Calculated properties

| Compound | Space group | System | Functional | Electronic density of states near the Fermi level (within about 0.4 eV) [states/eV per atom] |
|---|---|---|---|---|
| Ru3PtGa4 | R-3m | Ge substituting for Ga (14-fold site), 1 in 16 | GAM | 0.365 |
| Ag2 La1 Sn2 | No. 139 | - | HISS | 0.215 |